Calculated properties

GaAlAsBi (R3m), (11-20) surface, 10.8 Å film by PBE → surface formation energy 0.35 J m⁻²
B3 aluminum antimonide, (110) slab, film thickness 4.4 Å by PBE → surface formation energy 0.46 J m⁻²
MgZnO2 (magnesium zinc oxide) (#8), (010) slab, film thickness 8.3 Å by LDA → surface formation energy 1.63 J m⁻²
intermetallic TaW6 (#12), (001) slab, film thickness 21.0 Å by PET-MAD-S 1.6 (machine-learned potential) → surface formation energy 3.92 J m⁻²